DFT results

HfNbAg (P4/nmm), (001) surface, 9.6 Å film by DFT-r2SCAN → DOS within ~0.2 eV of EF 1.351 states/eV per atom
ZrNi2Sn(10-10) surface (P6_3/mmc, hexagonal), 7.3 Å thick film by DFT-PBEsol → DOS within ~0.2 eV of EF 0.929 states/eV per atom
Mg3Zr2(10-11) surface (R-3m, rhombohedral), 11.0 Å thick film by r2SCAN+SOC → DOS within ~0.2 eV of EF 0.802 states/eV per atom
LiMgPtSb(110) surface (F-43m, cubic), 9.1 Å thick film by r2SCAN+rVV10 → DOS within ~0.2 eV of EF 0.126 states/eV per atom
TiCoAl (Cmcm), (001) surface, 6.0 Å film by HSE12s → DOS within ~0.2 eV of EF 0.445 states/eV per atom
Pt2PdTe6(11-20) surface (P-31m, trigonal), 10.5 Å thick film by optB86b-vdW → DOS within ~0.2 eV of EF 0.509 states/eV per atom
IrZnGa (P-62m, hexagonal) by DFT-PBEsol → DOS within ~0.2 eV of EF 0.365 states/eV per atom, Hill-averaged shear modulus GH 50.63 GPa, Hill-averaged Young's modulus 138.5 GPa, elastic modulus C11 265.5 GPa, elastic modulus C12 184.4 GPa, elastic modulus C13 115.1 GPa
Rh4PdGa5(101) surface (P4/mmm, tetragonal), 11.6 Å thick film by DFT-r2SCAN → DOS within ~0.2 eV of EF 0.454 states/eV per atom